Computed values

Task: estimate the r²SCAN result for a complex of B on the C site and B on the Si site (BC–BSi) in 4H-CSi in P6_3mc (4H polytype, charge 0, Cs symmetry, atom: the defect's B nearest to Si, with 3 Si as neighbours).
Answer: on-site IFC along the stiffest principal axis (rest of the lattice fixed) 26.7 eV/Å², middle eigenvalue of the on-site force-constant matrix with all other atoms held fixed 26.0 eV/Å² and on-site force constant along the softest direction (all other atoms fixed) 6.68 eV/Å²